Computed values

Compound; Space group; Case; Theory; Result
Ti₃CoBi; P2₁/m; -; DFT-HSE06; density of states within about 0.2 eV of the Fermi level 0.400 states/eV per atom
antimony monophosphide; C2/m; under 0.5 GPa; DFT-r2SCAN; "lattice constant a 11.73 Å; lattice constant b 3.191 Å; lattice constant c 6.109 Å; density 4.642 g/cm³; mean distance to the nearest neighbour 2.386 Å"